First-principles data

When Li2RhBi (F-43m, cubic) is calculated with r2SCAN+rVV10, the net magnetic moment μ is 0.00 μ_B/atom.

We ran DFT-r2SCAN on La16Ni8O33 (I-4, tetragonal) and found that its ΔEf is -2.94 eV atom⁻¹.

When Heusler Ir2MnAl (Fm-3m) is calculated with DFT-r2SCAN, the net magnetic moment μ is 0.00 μ_B/atom.

We ran DFT-r2SCAN on Fe3Pt (P4/mmm, tetragonal) and found that its density is 11.70 g/cm³, its E_compound − E_competing phases is 28 meV atom⁻¹, its cohesive energy per atom is 5.10 eV atom⁻¹ and its Fermi-level density of states is 0.44 per eV per atom.